First-principles data

According to r2SCAN + T-matrix and Boltzmann transport, chlorine in an interstitial position (Cl_i) in 4H-SiC [P6_3mc] (4H host, orientation-averaged, defect in the +1 charge state, scattering by free electrons and holes omitted) (remark: this method missed its lab check on dopants that give free carriers; the defect's scattering is probably a little low) has a k_L (300 K, defect conc. 1e17 cm⁻³) of 427 W/(m·K), a 300 K lattice thermal conductivity at a defect density of 1E18 cm-3 of 417 W/(m·K), a phononic thermal conductivity at 300 K with 1 × 10¹⁹ defects per cubic centimetre of 355 W/(m·K), a κ_latt(300 K) at a defect concentration of 1×10²⁰ cm⁻³ of 211 W/(m·K) and a lattice thermal conductivity (LTC) with 1 × 10^21 defects/cm^3 at T = 300 K of 97.2 W/(m·K).
According to r2SCAN + T-matrix and Boltzmann transport, arsenic in an interstitial position (As_i) in wurtzite GaN (+3 charge state, 1 × 10²⁰ defects per cm³, excluding scattering by free carriers, isotropic average) (remark: this method missed its lab check on dopants that give free carriers; the defect's scattering is probably a little low) has a lattice thermal conductivity at 300 K with a boundary scattering length of 20 nm of 12.9 W/(m·K), a lattice thermal conductivity at 300 K with a boundary scattering length of 100 nm of 23.5 W/(m·K) and a lattice thermal conductivity at 300 K with a boundary scattering length of 1000 nm of 37.4 W/(m·K).